Computed values

Q: What does DFT (PBEsol) give for Hf4CoSi in I422 (on the lattice of Ta4CoSi)?
A: The calculated band gap is 0.00 eV.

Task: estimate the SevenNet-l3i5 (machine-learned potential) result for Ti6VMoC4 in R3m.
Answer: lowest optical phonon at the zone centre (negative if imaginary) 160.0 cm⁻¹

Q: What does DFT (PBEsol) give for MnFeAl2 in Fm-3m?
A: The largest spin moment on one atom is 2.135 μB.

Q: What does DFT (PBEsol) give for FeNi4Ge3 in P4/mmm?
A: The bulk modulus is 167 GPa.

Q: What does DFT (PBEsol) give for Si3C in C2/m?
A: The lattice constant a is 12.74 Å, the lattice constant b is 3.334 Å, the lattice constant c is 6.086 Å, the density is 2.739 g/cm³, the mean distance to the nearest neighbour is 1.961 Å and the β of the conventional cell is 115.4 °.

Q: What does PET-OMAD-S (machine-learned potential) give for CaCdF4 in P4/mmm?
A: The transverse speed of sound in a polycrystal is 2.661 km/s and the elastic Debye temperature is 376.9 K.

Q: What does rev-vdW-DF2 give for SbNO in Cc (+1% biaxial strain in the (001) plane, other dimensions held) (remark: doubtful: it relaxed to a cell whose proportions differ from the given one's by over 8%; without LO-TO splitting)?
A: The highest zone-center phonon is 736 cm⁻¹.

Task: estimate the PET-OMat-S (machine-learned potential) result for HfPdNiCu in Pmmm (remark: without LO-TO splitting).
Answer: highest zone-center phonon 218 cm⁻¹

Q: What does r2SCAN meta-GGA give for Mg2CdZnTe4 in Cm?
A: The electron effective mass is 0.17 electron masses.

Q: What does DFT (PBEsol) give for Mg2Sc2Cu4B in I4/mmm?
A: The formation energy is -0.03 eV per atom.

Task: estimate the r²SCAN+D3(BJ) result for Zr2SnS2Se4 in P3m1 (-1.2% uniaxial strain along [11-20]).
Answer: mean transverse strain 0.268 %

Q: What does SCAN+rVV10 give for ScZn3InO6 in R3m?
A: The hole mass (harmonic mean over directions) is 1.097 m_e.